At the hybrid DFT (HSE06) level, Li<sub>6</sub>P<sub>2</sub>Te<sub>3</sub>Se<sub>5</sub> (space group #1) (remark: doubtful: it includes the strain energy of another functional's geometry) shows an energy of mixing from Li3PSe4 and Li3PTe4 in the Pmn21 structure of 5.839 meV/atom.